Calculated properties

At the PBEsol level, ordered TiPtGe0.75Si0.25 (space group Amm2, No. 38) (remark: doubtful) shows a mean electron effective mass of 0.56 electron masses. According to GFN1-xTB (tight binding), AlB3P2As2 (space group P3m1, No. 156) has a lowest optical phonon at the zone centre (negative if imaginary) of -25.46 cm⁻¹.